Calculated properties

| Compound | Space group | System | Method | Remark | Result |
|---|---|---|---|---|---|
| non-crystalline InGaZnO4 formed by cooling at 3 kelvin per picosecond | - | Zn atom (bonded to 4 O; 3.81 Å from the defect) at an O vacancy holding one H (charge -1; as H on metal; the missing O was bonded to 1 Ga and 2 Zn; nearest metals Ga at 1.8 Å, Zn at 2.0 Å, Zn at 2.7 Å, Ga at 3.0 Å and Ga at 3.3 Å) | HSE06 on r2SCAN geometries | such values missed their lab check; a learned potential made the glass; metals trap two of the electrons, and in HSE06 such forms are almost never as stable as charge +1; includes a lasting rearrangement of the glass | C_Q(⁶⁷Zn) 30.1 MHz |
| B2 RuGa | No. 221 | (110) top surface, current in that plane and perpendicular to [001], single crystal with fully diffuse surfaces | r2SCAN + a Boltzmann size-effect model | not checked against measurements; its bulk resistivity comes from a calculation that missed its lab check | 295 K resistivity of a square nanowire, 5 nm × 5 nm cross-section 22.1 uOhm cm; 295 K resistivity of a square nanowire, 10 nm × 10 nm cross-section 16.0 uOhm cm; 295 K resistivity of a square nanowire, 20 nm × 20 nm cross-section 13.0 uOhm cm |
| gas-phase dissociative ionization e⁻ + Si(iBu)Cl2 → Si(iBu)Cl⁺ + Cl + 2 e⁻ | - | - | CCSD(T)//ωB97X-D3(BJ) | not checked against measurements | thermochemical threshold at 0 K 11.53 eV |
| freestanding Hf0.5Zr0.5O2 membrane with (-111) faces and 8 cation layers, derived from the monoclinic P21/c polymorph | - | Hf and Zr in alternate planes, bare | LDA on r2SCAN+rVV10 geometries | not checked against measurements | surface energy γ (mean of both faces) 1.34 J/m2; total energy relative to the bulk m-phase (P21/c) 229.8 meV per cation; absolute vacuum-level difference between the two surfaces 0.03 eV |
| P42/nmc tetragonal HfO2, Mg on 3.12% of cation sites, compensating O vacancies on 1.56% of O sites | - | clamped to the polar phase's (001) plane at +1% biaxial strain, in its own lowest orientation, one quasi-random Hf31MgO63 cell | DFT (PBEsol) | not checked against measurements; the tetragonal cell is distorted, and is tetragonal only on average | ε_∞ (mean) 5.03 |
| the gas-phase dissociative electron attachment e⁻ + InMe(OH) → In(OH) + CH3⁻ | - | - | r2SCAN-D4//ωB97X-D3(BJ) | not checked against measurements | thermochemical threshold at 0 K 0.77 eV |
| wurtzite AlN co-doped with Li (4.17% of cation sites) and P (4.17% of cation sites) | - | stress-free, one quasi-random Al44Li2P2N48 cell | DFT (PBEsol) | not checked against measurements | cell length a 3.107 Å; c lattice parameter 4.975 Å |
| gas-phase reaction SiMe3(NHSiMe3) + HF → SiMe3F + SiMe3(NH2) | - | - | transition-state theory on ωB97M-V//PBE0-D3(BJ) | not checked against measurements; the barrier from the reactants' complex may be much higher | log10(k_obs/s⁻¹) under pseudo-first-order conditions, 100 Pa co-reactant, 200 °C -2.7; log10(k_obs/s⁻¹) under pseudo-first-order conditions, 100 Pa co-reactant, 300 °C -1.9; log10(k_obs/s⁻¹) under pseudo-first-order conditions, 100 Pa co-reactant, 400 °C -1.4 |
| an O vacancy near the interface of SiO2 on the polar faces of 4H-SiC | - | 3.4 Å into the amorphous SiO2 from interface 1, the Si face, (0001), of 4H-SiC against SiO2, at a site bonded to 2 Si | TASK | one site in one model; a metastable level in HSE06; the same calculation in HSE06 missed its lab check | E_t − E_v (+2/+1), 4H-SiC 0.59 eV; E_t − E_v (+1/0), 4H-SiC 0.02 eV |
| dissociative electron attachment to gas-phase CF3OCF=CF2 giving F⁻ + CF3OCFCF | - | parent molecule: perfluoro(methyl vinyl ether) | PBE0-D3(BJ)//ωB97X-D3(BJ) | not checked against measurements | thermochemical threshold at 0 K 2.16 eV |
| gas-phase EI fragmentation pathway Si(SiH3)Cl3 + e⁻ → [SiCl3]⁺ + SiH3 + 2e⁻ | - | - | B2GP-PLYP-D3(BJ)//ωB97X-D3(BJ) | not checked against measurements | thermochemical threshold at 0 K 11.12 eV |
| zinc-blende GaAs | - | P substitutional on Ga, charge +2, atom: P with 4 As at 2.38 Å, part of the defect | r2SCAN ΔSCF | such values missed their lab check, which had only other elements; the reference defect: metastable, as the same atoms form a lower defect; one k-point can split like atoms by about 0.3 eV; less sure, as charge may have moved towards the hole | P 2p binding energy minus that of phosphorus substituting for gallium in charge state 0 1.83 eV; final-state contribution to the P 2p core-level shift relative to P on the Ga site in charge state 0 -0.07 eV |